Simulation summary

Formula	Theory	Remark	Harmonic Gibbs free energy of adsorption at 10 Pa and 200 °C [eV]	Harmonic Gibbs free energy of adsorption at 10 Pa and 300 °C [eV]	Harmonic Gibbs free energy of adsorption at 10 Pa and 400 °C [eV]
Mo(111) with adsorbed BF3	rev-vdW-DF2	this method missed its lab check on binding energies	0.01	0.25	0.49
CH3(ads) on Si-terminated MoSi2(112), tetragonal phase	RPBE//rev-vdW-DF2	the same calculation in rev-vdW-DF2 missed its lab check on binding energies	-1.24	-1.01	-0.77
CH3CCH adsorbed on Ru(10-11)	rev-vdW-DF2	this method missed its lab check on binding energies	-2.04	-1.77	-1.52